Task: estimate the r2SCAN+U result for the La5Cr5O14 (001) surface in C2/c.
Answer: surface formation energy 1.45 J/m2

Task: estimate the r2SCAN+rVV10 result for the MgSn2Sb2 (01-18) surface in R-3m.
Answer: surface formation energy 0.51 J/m2

Q: What does r2SCAN meta-GGA give for the Ba4Bi2Te (100) surface in I-42d (remark: may be polar)?
A: The surface formation energy is 0.59 J/m2.

Task: estimate the r2SCAN+rVV10 result for the (10-11) surface of CuAu3TeSe in R3m (remark: perhaps lowered by a distortion).
Answer: surface formation energy 0.33 J/m2

Q: What does r2SCAN meta-GGA give for the (0001) surface of Pb2SbBr in R-3m?
A: The surface formation energy is 0.22 J/m2.

Task: estimate the DFT (PBEsol) result for the LaMoN3 (110) surface in C2/c.
Answer: surface formation energy 0.80 J/m2

Q: What does r2SCAN+rVV10 give for the diphosphorus pentoxide (100) surface in Pnma?
A: The surface formation energy is 0.14 J/m2.

Q: What does r2SCAN+rVV10 give for the hexagonal cuprous phosphide (21-30) surface (remark: perhaps lowered by a distortion)?
A: The surface formation energy is 1.15 J/m2.

Q: What does r2SCAN meta-GGA give for the (10-11) surface of Cr6Co3NiSi2C2 in R-3m?
A: The surface formation energy is 2.38 J/m2.

Q: What does r2SCAN meta-GGA give for the (100) surface of Rb6BaI8 in Fm-3m (remark: may be polar)?
A: The surface formation energy is 0.19 J/m2.

Q: What does r2SCAN meta-GGA give for the γ′-tetrairon nitride (110) surface?
A: The surface formation energy is 2.13 J/m2.

Task: estimate the r2SCAN meta-GGA result for the VMn3Co8Si4 (211) surface in Pm-3m.
Answer: surface formation energy 2.76 J/m2